Calculated properties

## clean (111) surface of aluminum, surface Al atom (bonded to 8 Al, and to W of the adsorbate; 0.2 Å below the adsorbate-free surface's top heavy atom) beside the adsorbed product of the step WF6 → WF5* + F*, coverage 0.91 per nm²
PBEsol ΔSCF on r²SCAN+rVV10 geometries results
remark: its lab check passed, but had no case like this; the product may have lower forms
core-level Al 2p3/2 binding energy (from the Fermi level, calibrated to one measured line): 72.24 eV
core-level Al 2p3/2 binding-energy shift (relative to the substrate's own line): -0.40 eV

## hydroxylated α-Al2O3(1-102) surface with 4.1 terminal and 4.1 bridging OH groups per nm², surface Al atom (bonded to 5 O, and to S of the adsorbate; 1.6 Å below the adsorbate-free surface's top heavy atom) beside intact adsorbed EtSH, coverage 0.82 per nm²
r²SCAN ΔSCF on r²SCAN+rVV10 geometries results
remark: its lab check passed, but had no case like this; its calibration, in a metal, may not carry over; at best metastable, as a reacted form is lower
core-level Al 2p3/2 binding energy (from the vacuum level of the adsorbate-free surface, calibrated to one measured line): 79.06 eV

## AlN (10-10) face with all top aluminum sites singly occupied by OH and all top nitrogen sites singly occupied by hydrogen, Al atom (bonded to 2 C and Cl, and to O of the surface) of intact adsorbed AlMe2Cl, coverage 1.08 per nm²
r²SCAN ΔSCF on r²SCAN+rVV10 geometries results
remark: its lab check passed, but had no case like this; the surface is metastable, as it has a lower form; its calibration, in a metal, may not carry over
core-level Al 2p3/2 binding energy (from the vacuum level of the adsorbate-free surface, calibrated to one measured line): 77.94 eV